{"formula": "one neon atom on suspended graphene containing a single carbon vacancy", "case": "transition-state structure for through-plane transport", "xc": "r2SCAN+rVV10", "remark": "a lower path may be missing", "wavenumber of the guest's highest vibration in the harmonic approximation (sheet immobilised) [cm-1]": 430, "2nd highest harmonic normal-mode frequency of the guest with all host atoms fixed [cm-1]": 387, "imaginary vibrational frequency along the pathway with the membrane atoms frozen [cm-1]": 264}
{"formula": "one O atom on free-standing monolayer 1H-MoS2 with a double S vacancy spanning both faces at minimum separation", "case": "where it comes down on the surface", "xc": "r2SCAN+rVV10", "wavenumber of the guest's highest vibration in the harmonic approximation (sheet immobilised) [cm-1]": 553, "2nd highest harmonic normal-mode frequency of the guest with all host atoms fixed [cm-1]": 499, "harmonic frequency of the adsorbate's 3rd highest mode (substrate held fixed) [cm-1]": 490}
{"formula": "single Si atom on free-standing 1L h-BN with a single B vacancy rimmed by 3 substitutional O atoms", "case": "where it comes down on the surface", "xc": "r2SCAN+rVV10", "wavenumber of the guest's highest vibration in the harmonic approximation (sheet immobilised) [cm-1]": 532, "2nd highest harmonic normal-mode frequency of the guest with all host atoms fixed [cm-1]": 341, "harmonic frequency of the adsorbate's 3rd highest mode (substrate held fixed) [cm-1]": 136}
{"formula": "one P atom on free-standing monolayer 1H-WSe2 with a double Se vacancy spanning both faces at minimum separation", "case": "where it comes down on the surface", "xc": "r2SCAN+rVV10", "wavenumber of the guest's highest vibration in the harmonic approximation (sheet immobilised) [cm-1]": 377, "2nd highest harmonic normal-mode frequency of the guest with all host atoms fixed [cm-1]": 376, "harmonic frequency of the adsorbate's 3rd highest mode (substrate held fixed) [cm-1]": 370}
{"formula": "one Br atom on free-standing graphene with a single C vacancy whose 3 rim atoms are replaced by N", "case": "where it comes down on the surface", "xc": "r2SCAN+rVV10", "wavenumber of the guest's highest vibration in the harmonic approximation (sheet immobilised) [cm-1]": 130}
{"formula": "one O atom on free-standing graphene with a divacancy whose 4 rim atoms each carry one H", "case": "at the transition state for passing through", "xc": "r2SCAN+rVV10", "wavenumber of the guest's highest vibration in the harmonic approximation (sheet immobilised) [cm-1]": 789, "2nd highest harmonic normal-mode frequency of the guest with all host atoms fixed [cm-1]": 349, "harmonic frequency of the adsorbate's 3rd highest mode (substrate held fixed) [cm-1]": 204}
{"formula": "one Se atom on free-standing graphene with a six-atom hole (one ring) whose 6 rim atoms are replaced by O", "case": "where it lands", "xc": "r2SCAN+rVV10", "wavenumber of the guest's highest vibration in the harmonic approximation (sheet immobilised) [cm-1]": 227, "2nd highest harmonic normal-mode frequency of the guest with all host atoms fixed [cm-1]": 116, "harmonic frequency of the adsorbate's 3rd highest mode (substrate held fixed) [cm-1]": 115}
{"formula": "one Ne atom on free-standing pristine monolayer InSe", "case": "transition-state structure for through-plane transport", "xc": "r2SCAN+rVV10", "wavenumber of the guest's highest vibration in the harmonic approximation (sheet immobilised) [cm-1]": 334, "2nd highest harmonic normal-mode frequency of the guest with all host atoms fixed [cm-1]": 327, "imaginary vibrational frequency along the pathway with the membrane atoms frozen [cm-1]": 165}